Calculated properties

wurtzite-derived Mg2SbN3 (Cmc21) by r²SCAN => K_0 125 GPa